Computed values

Crystal & System & Theory & Remark & Result \\
\hline
H/Si(100)-(2×1) (1 H per dimer atom) + HF (1.7 nm⁻²) & recoil ejection of SiF2 from the surface, recoil group: whole SiF$_2$, direction: outward normal, Si-Si bonds to surface: 2, depth of group's Si below highest atom: 1.38 Å, cell: 1.18 nm², temperature: 0 K & r²SCAN+rVV10 on r²SCAN geometries & the same calculation in r2SCAN missed its lab check on differences between elements' cohesive energies & ΔE for removal of neutral SiF$_2$ to infinity (all atoms frozen) 3.88 eV \\
alpha-quartz SiO$_2$ & complex of a C-on-O substitution and a S-on-O substitution, charge +1, C1 symmetry, atom: the defect's C, with 1 S and 2 Si as neighbours & r²SCAN & - & largest wavenumber from the one-atom partial Hessian (rest of the lattice frozen) 900 cm^-1; ν̃_E (intermediate-stiffness axis, all other atoms fixed) 729 cm^-1; Einstein wavenumber along the softest principal axis (all other atoms fixed) 397 cm^-1 \\